DFT results

In the lab, SnSe (Pnma) shows a formation enthalpy of -88.7 kJ/mol (298.15 K). According to DFT (LDA), NaCl-type SnSe (remark: doubtful: it includes the strain energy of another functional's geometry) has a formation enthalpy of -0.43 eV atom⁻¹.
At the DFT (r2SCAN) level, Ti₁₂CuNi₃ [I4/mmm] shows a ρ of 5.534 g cm⁻³, a ⟨dNN⟩ of 2.663 Å, a unit-cell edge length a of 5.915 Å, a cell parameter along the c axis of 13.96 Å, an average distance between Cu and its 12 nearest neighbours of 2.738 Å and an average distance between Ni and its 12 nearest neighbours of 2.726 Å.
At the SevenNet-l3i5 (machine-learned potential) level, InAl₄AsSb₄ [R3m] shows a Hill-averaged shear modulus GH of 16.92 GPa, an aggregate Young's modulus Y (VRH) of 45.29 GPa, an elastic tensor component C11 of 70.39 GPa, an elastic tensor component C12 of 34.91 GPa, an elastic tensor component C13 of 33.00 GPa and an elastic tensor component C33 of 79.04 GPa.
According to optPBE-vdW, IrFe₈ [I4/mmm] (remark: doubtful: it includes the strain energy of another functional's geometry) has a formation enthalpy of 0.09 eV atom⁻¹.
According to TM, MgNiSi [Pnma] has a density of states N(E) averaged over approximately EF ± 0.4 eV of 0.375 states/eV per atom.
According to hybrid DFT (HSE06), a neutral N vacancy (site 3 of 8) in ordered In₀.₇₅Ga₀.₂₅N [Cm] (32-atom cell, from the pure elements) (remark: doubtful: it includes the strain energy of another functional's geometry) has a ΔEf of 1.96 eV.
At the DFT (PBEsol) level, ErAgTe2 [P-421m] shows a volume of 28.3 Å³/atom.
At the DFT (LDA) level, OsHBrCl₅ [Cm] shows a magnetization M of 0.00 μB per atom.
At the r2SCAN+rVV10 level, a neutral Ga-on-Cu antisite defect in Cu₂MnGaSe₄ [I-42m] (32-atom cell, from the pure elements) (remark: doubtful: it includes the strain energy of another functional's geometry) shows a ΔEf of -1.22 eV.
According to DFT (LDA), Br at the O position (3-fold site) in monoclinic ZnWO₄ (1 in 16) has a net spin magnetisation per cell of 1 Bohr magnetons and a highest spin moment of any atom of 0.545 Bohr magnetons.
At the WC level, Pd at the Ag position in Ti₂Ag [I4/mmm] (1 in 9) shows a density of states N(E) averaged over approximately EF ± 0.4 eV of 0.796 states/eV per atom.
At the hybrid DFT (HSE06) level, the (010) surface of ZrTa2C3 [C2/c] (9.6 Å film) shows a workfunction of 3.16 eV.
At the hybrid DFT (HSE06) level, HfSn₃O₈ [P2] shows a me* of 0.30 m_0.
At the hybrid DFT (HSE06) level, In₂AlBAs₄ [Amm2] shows a computed widest band gap in the vicinity of the Fermi level of 0.250 eV and a computed E_gap (HOMO-LUMO) of 0.250 eV.
At the hybrid DFT (HSE06) level, Sb at the Bi position (site 2 of 2) in BaBiO₃ [P-1] (1 in 6) shows a density of states N(E) averaged over approximately EF ± 0.4 eV of 0.001 states/eV per atom.
At the DFT (LDA) level, the (001) surface of YRu4P2 [P42/mnm] (9.4 Å film) shows a density of states N(E) averaged over approximately EF ± 0.2 eV of 1.077 states/eV per atom.